| Crystal | Symmetry | Method | Result |
|---|---|---|---|
| C2 Ta1 V1 | R$\bar{3}$m | r2SCAN | shear modulus 219 GPa; E-modulus 527 GPa |
| H3 La1 Pt1 | P$\bar{6}$m2 | r2SCAN | atomic volume 13.8 A^3/atom |
| Th2Fe12Co3Ga2 | R-3m | r2SCAN | net magnetization 1.81 Bohr magnetons per atom |
| Ba2MnFeO5 | Aem2 | PBE+U | calculated minimum direct band gap 1.40 eV |
| Ba3 S8 V2 | R$\bar{3}$m | PBE | atomic volume 31.0 A^3/atom |
| Ca1 Na1 O4 V1 | Cmcm | r2SCAN | ρ 3.05 g/cc; E$_{coh}$ 5.59 eV atom⁻¹ |
| Ba1 F7 V1 | P312 | r²SCAN+U | ΔE$_{f}$ -3.27 eV atom⁻¹ |
| KNiPO4·H2O | Pmn21 | r²SCAN+U+rVV10 | highest magnetic moment on any atom 1.71 μB; saturation magnetization 0.00 T; energy change from FM to the most stable non-FM ordering -3 meV per magnetic atom |